Q: What does r2SCAN+rVV10 give for 1T-chromium ditelluride [P-3m1, no. 164] (remark: doubtful: it includes the strain energy of another functional's geometry)?
A: The formation energy is -0.4 eV atom⁻¹.